LaMgTaO5 in P4/nmm / r²SCAN / high-frequency dielectric constant 3.34 / lowest optical phonon frequency at Γ 91 cm⁻¹ / maximum phonon frequency ω_max at Γ (with NAC) 1022 cm⁻¹ / ω_min of the polar optical modes 146 cm⁻¹ / zero-frequency birefringence 0.97
Sc2WO6 in P321 / r²SCANh / high-frequency dielectric constant 4.61 / lowest optical phonon frequency at Γ 68 cm⁻¹ / maximum phonon frequency ω_max at Γ (with NAC) 867 cm⁻¹